DFT results

1. α-cristobalite SiO2(101) with 4.9 single silanols per nm², surface O atom (bonded to Si; accepting an H bond from N, accepting 2 H bonds from O; 0.3 Å below the adsorbate-free surface's top heavy atom) beside reacted N,N'-dimethyl-2,4-pentanediimine (enamine) (turned into C7H15N2 (with H from the slab, with no bond to the surface)), coverage 0.61 per nm²: r2SCAN+rVV10 (remark: other products may be lower) bond distance R(O–Si) 1.58 angstrom, minimum H-to-acceptor distance in H-bonds accepted from oxygen donors 2.06 angstrom, H-bond distance as acceptor, measured to the H on the donor N 1.66 angstrom